Compound & Symmetry & System & Method & Remark & Result & observed \\
\hline
As6SSe4Te4 & - & nanosheet, fixed Sb6SSe4Te4 cell & r2SCAN & doubtful: a control may not isolate what it is meant to, or may not be quite as described & E_vac − E_VBM 5.65 eV & - \\
SC16 GaAs & Pa-3 & - & RPBE & - & Vickers hardness HV from an empirical formula 5.780 GPa; polycrystalline P-wave velocity 4.479 km/s; isotropic aggregate VS 2.725 km/s; elastic-constant Debye temperature TD 313.8 K & GaAs (F-43m): longitudinal speed of sound 5.24 km/s, transverse speed of sound 3.35 km/s (300 K); GaAs (sphalerite, F-43m): Knoop hardness 7.5 GPa (single crystal, 25 g load, varies with orientation); GaAs (zinc blende, F-43m): Debye temperature 360 K (calorimetric) \\
KIn2CSb & No. 99 & +1.5% (001) biaxial strain & r2SCAN & doubtful & DOS within ~0.2 eV of EF 0.295 states/eV per atom; strain energy per atom 2.312 meV per atom & - \\
ThDy & No. 221 & - & r2SCAN & not the ground state & calculated E_gap 0.00 eV & - \\
hcp elemental ruthenium & - & -2.4% (10-10) biaxial strain & GFN1-xTB (tight binding) & - & lowest optical phonon frequency at Γ (imaginary shown as negative) 171.6 cm^-1 & - \\
Sc5Al2N7 & C2/m & - & PBE & - & density 4.163 g/cm^3; mean nearest-neighbor separation 2.137 Å; cell length a 10.35 Å; lattice parameter b 3.128 Å; c 9.329 Å; β (conventional cell) 95.56 degrees & - \\
CdF2 (cadmium difluoride) & No. 225 & fixed HgF2 cell & PBE & - & total (electronic + ionic) dielectric constant 15.3 & unstrained CdF2 (Fm-3m): static permittivity 8.33 (300 K, 100 kHz to 10 MHz) \\
KHfAsCl2 & No. 187 & - & PBE & - & E_f -1.34 eV per atom & - \\
PtCo3GeSi3 & No. 6 & +2.4% (001) biaxial strain & PBE & - & density of states at the Fermi level 0.409 states/eV per atom; strain energy per atom 13.20 meV per atom; direction-averaged in-plane stress σip (positive for tension) 6.385 GPa & - \\
Ca2AlTaO6 & No. 123 & - & PBE & without LO-TO splitting & maximum zone-center phonon frequency (no LO-TO splitting) 790 cm^-1 & - \\
TaMo5 & P2/m & +3% uniaxial strain along [010] & SevenNet-l3i5 (machine-learned potential) & - & strain energy per atom 6.135 meV per atom; axial stress under uniaxial loading (tensile positive) 4.042 GPa & - \\
beta-copper tetraiodomercurate & - & -1.2% strain applied along the [110] axis & GFN1-xTB (tight binding) & - & hole effective mass mh* harmonically averaged over directions 1.307 m0; strain energy per atom 0.490 meV per atom; axial stress under uniaxial loading (tensile positive) -0.395 GPa & - \\
RuSi2 & Fm-3m & - & PW91 & - & V/N 15.3 A^3/atom & - \\
AlLuO3 & No. 164 & - & PBEsol & - & average electron effective mass 0.36 m0 & - \\
RuRhCo2Al4 & Pmm2 & +1.5% uniaxial strain along [001] & PBEsol & - & V/N 12.4 A^3/atom & - \\
HfWO5 & No. 107 & - & r2SCAN+D3(BJ) & - & E_f -2.72 eV per atom & - \\
FeCo3 & No. 25 & -0.5% (001) biaxial strain & PBEsol & - & V/N 10.6 A^3/atom & - \\
InSc2N3 & No. 164 & - & PBEsol & - & V/N 11.6 A^3/atom & - \\
GeSn5N8 & No. 216 & -1.5% strain applied along the [001] axis & r2SCAN & - & V/N 12.6 A^3/atom & - \\
Co5Cu3 & Fmm2 & - & PBE & - & DOS within ~0.2 eV of EF 0.933 states/eV per atom; spin polarisation near the Fermi level -66.19 %; largest atomic spin magnetic moment 1.657 Bohr magnetons & - \\
Pb3ZrTi2O9 & No. 25 & +1.5% axial strain along [100] at fixed cross-section & PBEsol & doubtful & average electron effective mass 1.07 m0 & - \\
GeSiO4 & No. 5 & +3% (010) biaxial strain & HSE06 & - & calculated direct gap Eg,dir 5.407 eV & - \\
half-Heusler ScNiBi & No. 216 & - & r2SCAN & - & B0 98 GPa & - \\
BiSbIBr5 & - & sheet, +1.5% biaxial strain in its plane & HSE06@PBE & doubtful & E_vac − E_CBM 4.20 eV & - \\